DFT results

α-Al₂O₃, carbon-on-aluminum substitution (C_Al), charge +3, spin 1, about C1 symmetry; r²SCAN on HSE06 geometries; total aluminum spin population: -0.04 electrons; total carbon spin population: 0.00 electrons; total oxygen spin population: 2.04 electrons